- monoclinic cobalt monogermanide, (1 1 0) surface plane, 10.6 Å film: DFT (LDA) density of electronic states g(E) within roughly 0.2 eV on either side of the Fermi level 0.771 states/eV per atom